{"formula": "SiGe", "sg": "P21/m", "case": "-1% biaxial strain in the (001) plane", "xc": "MACE-MPA-0 (machine-learned potential)", "lowest q = 0 optical phonon frequency ν_opt (minus sign if imaginary) [cm^-1]": 92.22}
{"formula": "CSiO4", "sg": "No. 187", "xc": "PET-OMat-S (machine-learned potential)", "atomic volume [Å³/atom]": 14}
{"formula": "CsRbTiCl6", "sg": "No. 216", "xc": "SevenNet-l3i5 (machine-learned potential)", "bulk modulus [GPa]": 10}
{"formula": "GaAlNSb", "sg": "No. 26", "case": "on the lattice of GaAlNAs", "xc": "DFT (PBE)", "N(E) within ~0.2 eV of E_F [states/eV per atom]": 0.154}